Calculated properties

RPBE run on AlTi [P4/mmm], L10 structure, in uniaxial strain normal to (110), lateral lattice held (remark: not checked against measurements; in r2SCAN an instability sets in before the peak) finished: theoretical strength σth without Poisson contraction (uniaxial strain, first Cauchy stress peak) = 18.1 GPa, engineering strain at the peak of the tensile stress–strain curve = 24 %
RPBE run on Al3Ta [I4/mmm], D022 structure, in uniaxial strain normal to (100), lateral lattice held (remark: not checked against measurements; in r2SCAN an instability sets in before the peak) finished: theoretical strength σth without Poisson contraction (uniaxial strain, first Cauchy stress peak) = 26.8 GPa, engineering strain at the peak of the tensile stress–strain curve = 24 %